Simulation summary

Ga2In3P4Sb [R3m, No. 160] (+1.6% biaxial strain in the (0001) plane) was studied in r2SCAN+D4, where its energy relative to the unstrained cell equals 5.393 meV/atom and its mean in-plane stress, positive in tension equals 2.111 GPa.
Within BEEF-vdW, VNbMgO2F8 [Cm, No. 8] (+3.6% uniaxial strain along [100], other dimensions held) is found to have an energy relative to the unstrained cell of 2.322 meV/atom and a uniaxial stress, positive in tension of 1.767 GPa.